r2SCAN with semicore states predicts that a Zn atom (bonded to 4 O at 1.84 to 2.12 Å) in amorphous InGaZnO4 of low density (5.53 g/cm³) (defect-free, quenched sample 3) (remark: such values missed their lab check; a learned potential made the glass) has a quadrupole coupling C_Q of ⁶⁷Zn of -30.9 MHz.